DFT results

compound & system & method & remark & quadrupole coupling C_Q of ⁶⁷Zn [MHz] & field-gradient asymmetry η \\
\hline
InGaZnO$_4$ quenched into the amorphous state at 270 K ps⁻¹ & Zn atom (bonded to 3 O; to 4 O without the defect; 2.44 Å from the defect) at an O vacancy (charge +2; the missing O was bonded to 1 In, 1 Ga and 2 Zn; nearest metals In at 2.2 Å, Ga at 2.4 Å, Zn at 2.4 Å, Zn at 2.5 Å and In at 3.6 Å) & r2SCAN & such values missed their lab check; a learned potential made the glass & 52.4 & 0.13 \\